Simulation summary

crystal; symmetry; system; theory; remark; result
InSbTe3; -; sheet; PBE+D3(BJ); doubtful; valence band maximum below the vacuum level 4.80 eV
monoclinic Pb4C2SiGe; Pm; superlattice, 1/1 stacking; optB88-vdW; -; mean density of states in a window of roughly ±0.4 eV centred on EF 0.251 states/eV per atom
GaTe; -; sheet; r²SCAN+rVV10; -; CBM depth below vacuum 3.77 eV
orthorhombic Zr2HfTaGe4; Pmmm; superlattice, 2/2 stacking; GGA-PBE; -; mean atomic volume 18.7 Å³ per atom
hexagonal Ta3Ti3BSi2; P-62m; superlattice, 1/1 stacking; PET-OMAD-S (machine-learned potential); -; "elastic stiffness coefficient c44 98.45 GPa; ω_max(Γ) of the simulation cell 658.9 cm⁻¹; Poisson's ratio (Hill) 0.266; longitudinal acoustic velocity (polycrystalline average) 5.630 km s⁻¹; transverse elastic wave velocity in the polycrystal 3.177 km s⁻¹; Debye temperature derived from elastic moduli 428.5 K"
Ta2SiS2; -; sheet, bilayer, 180° twist, S on top of S; PBE+D3(BJ); -; "a-axis lattice constant 3.502 angstrom; avg. NN distance rNN 2.504 angstrom; thickness between the outermost atoms 15.12 angstrom; distance between the centres of the two layers 9.204 angstrom"
tetragonal LaSiGe; I-4m2; superlattice, 1/1 stacking; PBE+D3; -; theoretical bandgap energy 0.00 eV
trigonal NaLiTeSe; P3m1; superlattice, 2/2 stacking; GGA-PBEsol; -; formation energy from the elements -0.70 eV/atom
YNiIr; Pma2; 2 + 2 superlattice; GGA-PBE; -; mean density of states in a window of roughly ±0.4 eV centred on EF 0.766 states/eV per atom
monoclinic TaNbPSbS2; Cm; superlattice, 1/1 stacking; PET-OMAD-S (machine-learned potential); -; mean atomic volume 18.6 Å³ per atom
SnSe2; -; sheet, two layers, parallel, Se over Sn; HSE06@PBE; -; theoretical smallest direct gap 1.384 eV
triclinic CoCuAs2P2; P-1; superlattice, 2/2 stacking; GGA-PBE; -; average nearest-neighbor distance around P (CN = 4) 2.279 angstrom
tetragonal ordered AlSb0.5As0.5; P-4m2; superlattice, 1/1 stacking; PET-OMAD-S (machine-learned potential); -; B0 58 GPa
tetragonal ordered Zn0.5Cd0.5Te; P-4m2; -; rSCAN; doubtful: it includes the strain energy of another functional's geometry; formation energy from the elements -0.55 eV/atom
WSTe; -; sheet, bilayer, one layer rotated by 180°, S directly above Te; PET-OMat-S+D3(BJ) (machine-learned potential); -; binding energy per unit area between the two layers 0.410 J/m²
orthorhombic HfSiO4; Cmmm; -; GGA-PBEsol; -; hole effective mass (harmonic mean over directions) 1.635 m_e